At the hybrid DFT (HSE06) level, Cu3HgZn2GaGeTe8 [P-4] shows a net magnetic moment of 0.00 μB/atom.
According to DFT (r2SCAN), ThRu4As10P2 [#12] has a net magnetic moment of 0.00 μB/atom.
At the r2SCAN+rVV10 level, NaPrSnSe3 [Imm2] (remark: 4f moments left out) shows a net magnetic moment of 0.00 μB/atom.
According to HSE06+D3, KO2 [#15] (remark: the magnetic order is undecided) has a net magnetic moment of 0.33 μB/atom.
According to DFT (r2SCAN), RbBiO3 [Fd-3m] has a net magnetic moment of 0.00 μB/atom.
At the DFT (r2SCAN) level, Mg2Ni4SnSb [#123] shows a net magnetic moment of 0.00 μB/atom.
According to r2SCAN+rVV10, MgTe9 [#5] has a net magnetic moment of 0.00 μB/atom.
At the DFT (r2SCAN) level, TcCo [#51] shows a net magnetic moment of 0.00 μB/atom.
According to DFT (r2SCAN), K3IrB [#129] has a net magnetic moment of 0.00 μB/atom.
At the DFT (r2SCAN) level, NiPt3S4 [#84] shows a net magnetic moment of 0.00 μB/atom.
At the r2SCAN+rVV10 level, Rb2NaIn3Te6 [P-3m1] shows a net magnetic moment of 0.00 μB/atom.
According to rev-vdW-DF2, tetragonal BaC2 has a net magnetic moment of 0.00 μB/atom.